First-principles data

At the RPBE//r2SCAN+rVV10 level, the reaction O-Hf(C5H5)(NMe2)2* + iPrOH → O-Hf(C5H5)(NMe2)(OiPr)* + HNMe2 (co-reactant's ligand exchange; following O-H* + HfCp(NMe2)3 → O-Hf(C5H5)(NMe2)2* + HNMe2; the grafted Hf is bonded to one O of the surface) on silanol-terminated SiO2(101) in the α-cristobalite structure, α_OH = 4.9 OH/nm² (single silanols only) (lateral cell area of 1.63 nm²) (remark: r2SCAN+rVV10 missed its lab check on barriers; a higher saddle may lie on the way; a lower path may exist) shows a forward reaction barrier from the adsorbed state of 1.18 eV and an energy of the transition state above the separated reactants of 1.01 eV.
At the r2SCAN+rVV10 level, the etch step *Zr + *OH + HF(g) → *Zr-F + H2O(g) (HF turning OH into H2O; once the site has reacted with 1 HF) on bare monoclinic ZrO2(001) (1.07 nm² cell) (remark: not checked against measurements; a barrierless path may exist; a lower path may exist; the surface is metastable, as it has a lower form) shows an intrinsic barrier from the adsorbed state of 0.61 eV, a ΔE_TS (relative to the separated reactants) of -0.32 eV and a reverse activation energy from the adsorbed products of 0.78 eV.
According to rev-vdW-DF2//r2SCAN+rVV10, the etch step (*Ge)2(*GeCl)SiCl + Cl(g) → (*Ge)2SiCl2 + *GeCl• (Cl• breaking the Si-Ge dimer bond, from the Si side; Ge in place of three of the site's Si neighbours) on Si(100)-(2×1), with one Cl on each dimer atom (1.18 nm² cell) (remark: r2SCAN+rVV10 missed its lab check on barriers; a structure isn't fully relaxed; its electronic state is in doubt; other bonds change too; semilocal DFT tends to lower or remove radicals' barriers; the etchant has already bound at the start; the saddle may be that of another motion) has an E_a from an intermediate of 0.24 eV.
At the optB88-vdW//r2SCAN+rVV10 level, the reaction thiophene → C4H4S* (with its ring open) on bare Mo(110) surface (slab cell with a surface area of 1.12 nm²) (remark: r2SCAN+rVV10 missed its lab check on barriers; the saddle may be that of another motion) shows a transition-state energy relative to the adsorbed state of 0.02 eV and a saddle-point energy relative to the isolated reactants of -2.45 eV.
At the RPBE//r2SCAN+rVV10 level, the reaction H2 → H* + H* (with one H going to the surface's N) on bare cubic TaN(100), distorted (slab cell with a surface area of 1.54 nm²) (remark: r2SCAN+rVV10 missed its lab check on barriers; a structure isn't fully relaxed; its electronic state is in doubt; the ideal slab's distortion is peculiar to this cell) shows a transition-state energy relative to the adsorbed state of 0.59 eV and a saddle-point energy relative to the isolated reactants of 0.73 eV.
At the rev-vdW-DF2//r2SCAN+rVV10 level, the reaction [C5H7O2]* + Mo(C6H6)2 → [C5H7O2]Mo(C6H6)* + C6H6 at a full inhibitor layer of acetylacetone (enol) (bound by Hacac → C5H7O2* + ½ H2; 2.7 per nm²) on bare W(110) surface (slab cell with a surface area of 1.48 nm²) (remark: not checked against measurements; from a constrained structure, not a true saddle) shows a transition-state energy relative to the adsorbed state of 2.26 eV.
At the r2SCAN+rVV10 level, the reaction Ge2H6(g) → GeH3* + GeH3* (dissociative adsorption) at the two atoms of one dimer (bare Si and bare Si) on Si0.25Ge0.75(001)-2×1 with co-adsorbed H on surrounding sites (lateral cell area of 2.51 nm²) (remark: this method missed its lab check on barriers; a lower path may exist; one random arrangement of the alloy) shows a forward reaction barrier from the adsorbed state of 0.65 eV, an energy of the transition state above the separated reactants of 0.12 eV and an energetic span of the reaction path (largest rise from any state to a later one) of 0.65 eV.
According to r2SCAN+rVV10, the etch step (*Si)GeCl3 → *SiCl + GeCl2(g) (GeCl2 leaving; once the site has reacted with 2 Cl2) on Si0.5Ge0.5(100)-(2×1), with one Cl on each dimer atom (at a site where one Ge atom starts bonded to Cl at 2.17, Cl at 2.17, Cl at 2.17, Si at 2.52 Å, 1.22 nm² cell) (remark: this method missed its lab check on barriers; includes the strain of a crowded layer; one random arrangement of the alloy) has an E_a from an intermediate of 0.24 eV, a reverse activation energy from the adsorbed products of 0.73 eV and an effective barrier including desorption, defined as the largest rise from any state to a later state of 0.38 eV.
At the HSE06-D3(BJ)//r2SCAN+rVV10 level, the reaction WCl4* + H2 → WHCl3* + HCl on amorphous Si3N4 with 4.3 NH2 and 4.3 NH per nm², carrying the product of N-H* + WCl5 → N-WCl4* + HCl (1.16 nm² cell) (remark: not checked against measurements; its edge-sharing tetrahedra may be unusually reactive; one patch of a glass that a learned potential made; the slab has a lower form) shows a transition-state energy relative to the adsorbed state of 1.23 eV, a saddle-point energy relative to the isolated reactants of 1.16 eV, an E(adsorbed products) − E(separated reactants) of 0.66 eV, an overall energy change of reaction from isolated reactants to isolated products of 1.13 eV and a reaction energy for desorption of the gaseous product of 0.48 eV.
At the rev-vdW-DF2//r2SCAN+rVV10 level, the reaction Ge2H6(g) + H* → GeH3* + GeH4(g) (exchange with a surface group; the molecule's Ge atom gives one of its own H atoms to the leaving group, and takes the surface's) at a surface Ge atom on H/Ge(001)-(2×1) (lateral cell area of 2.56 nm²) (remark: not checked against measurements) shows a forward reaction barrier from the adsorbed state of 1.43 eV, an energy of the transition state above the separated reactants of 1.10 eV, a reverse activation energy from the adsorbed products of 1.60 eV and an energetic span of the reaction path, desorption included (largest rise from any state to a later one) of 1.43 eV.
According to optB88-vdW//r2SCAN+rVV10, the reaction O-H* + Ru(C6H6)(chd) → O-Ru(C6H6)(chd·H)* (Ru(C6H6)(chd) = (benzene)(1,3-cyclohexadiene)ruthenium) on amorphous TiO2 with 4.1 OH per nm² (1.46 nm² cell) (remark: r2SCAN+rVV10 missed its lab check on barriers; a lower path may exist; one patch of a glass that a learned potential made) has a transition-state energy relative to the adsorbed state of 0.48 eV and a saddle-point energy relative to the isolated reactants of -0.80 eV.
At the rev-vdW-DF2//r2SCAN+rVV10 level, the reaction APTES → Si(OEt)2(C3H8N)* + OEt* (with further changes of bonds; APTES = (3-aminopropyl)triethoxysilane) on amorphous HfO2 with 6.7 OH per 100 Å² of surface (slab cell with a surface area of 1.19 nm²) (remark: r2SCAN+rVV10 missed its lab check on barriers; a lower path may exist; one patch of a glass that a learned potential made) shows a transition-state energy relative to the adsorbed state of 0.89 eV and a saddle-point energy relative to the isolated reactants of -0.89 eV.
According to r2SCAN+rVV10, the reaction MoCl5 → MoCl4* + Cl* (dissociative adsorption) on bare Re(0001) surface (lateral cell area of 1.05 nm²) (remark: this method missed its lab check on barriers; no saddle was found; the barrier from the intact adsorbed state is unknown) has an E_a from the start of the path of 0.00 eV.
According to rev-vdW-DF2//r2SCAN+rVV10, the reaction C4H4N* + H2O → pyrrole + OH* at a full inhibitor layer of pyrrole (bound by pyrrole → C4H4N* + ½ H2; 4.0 per nm²) on bare Cu(111) surface (slab cell with a surface area of 1.48 nm²) (remark: r2SCAN+rVV10 missed its lab check on layers' densities and losses; includes a rearrangement of the surface) has a transition-state energy relative to the adsorbed state of 0.22 eV.
According to RPBE//r2SCAN+rVV10, the reaction Cl* + H* → HCl(g) (recombinative desorption) at neighbouring atoms of two dimers in one row (Si-Cl and Si-H) on H-passivated Si(001)-2×1, except at the reaction site, with a single subsurface Sb atom just below that site (lateral cell area of 2.36 nm²) (remark: r2SCAN+rVV10 missed its lab check on barriers) has an activation barrier of 1.88 eV and a reverse activation energy from the adsorbed products of 0.04 eV.
According to HSE06-D3(BJ)//r2SCAN+rVV10, the reaction SiH2Cl2(g) → SiH2Cl* + Cl* (dissociative adsorption) at the two atoms of one dimer (bare Si and bare Si) on H-precovered Si(001)-(2×1), reaction site excepted, with one Ga atom as the nearest non-bonded top-layer neighbour of like type (no Ga–H bond, A = 2.36 nm²) (remark: r2SCAN+rVV10 missed its lab check on barriers) has a forward reaction barrier from the adsorbed state of 0.11 eV, an energy of the transition state above the separated reactants of -0.56 eV, a reverse activation energy of 2.06 eV and an energetic span of the reaction path (largest rise from any state to a later one) of 0.11 eV.
According to r2SCAN+rVV10, the ligand transfer F* + TiCl4 → Cl* + TiFCl3, which hands Cl to a top Hf atom (originally bonded to 6 F) on (100) HfF4 surface (A = 1.52 nm² per surface cell) (remark: this method missed its lab check on barriers; a higher saddle may lie on the way; a lower path may exist; the saddle may be that of another motion) has an intrinsic barrier from the adsorbed state of 0.44 eV, a ΔE_TS (relative to the separated reactants) of -0.60 eV, a reverse activation energy from the adsorbed products of 0.08 eV and an effective barrier including desorption, defined as the largest rise from any state to a later state of 1.07 eV.
At the r2SCAN+rVV10 level, the reaction SiMe3(NEt2) → SiMe3* + NEt2* (SiMe3(NEt2) = (diethylamino)trimethylsilane) on amorphous Al2O3 with 7.2 OH per nm² (1.11 nm² cell) (remark: this method missed its lab check on barriers; one patch of a glass that a learned potential made; the slab has a lower form) shows a transition-state energy relative to the adsorbed state of 1.45 eV and a saddle-point energy relative to the isolated reactants of 0.36 eV.
At the rev-vdW-DF2//r2SCAN+rVV10 level, the reaction O-H* + MoCl5 → O-MoCl4* + HCl at a full inhibitor layer of trimethoxy(propyl)silane (bound by Si(nPr)(OMe)3 + H* → SiC5H13O2* + CH4O; 1.8 per nm²) on TiN(111) covered by a complete O layer continuing the N sublattice, with H on one third of the O atoms (slab cell with a surface area of 1.62 nm²) (remark: not checked against measurements; from a constrained structure, not a true saddle; the adsorbed precursor is ionized, so this holds only at about one per cell) shows a transition-state energy relative to the adsorbed state of 1.00 eV.
At the optB88-vdW//r2SCAN+rVV10 level, the reaction O-H* + MoF6 → O-MoF5* + HF on (0001) face of 4H-SiC with a single OH on every outermost silicon (slab cell with a surface area of 0.98 nm²) (remark: r2SCAN+rVV10 missed its lab check on barriers; a higher saddle may lie on the way; an electron probably moves on adsorption; on the hexagonally stacked one of this polytype's two terraces) shows a transition-state energy relative to the adsorbed state of 0.33 eV.
According to optB88-vdW//r2SCAN+rVV10, the reaction BuNH2 → C4H10N* + H* (by C-H scission; BuNH2 = butylamine) on bare Ru(0001) surface (slab cell with a surface area of 1.01 nm²) (remark: r2SCAN+rVV10 missed its lab check on barriers) has a transition-state energy relative to the adsorbed state of 0.72 eV and a saddle-point energy relative to the isolated reactants of -0.93 eV.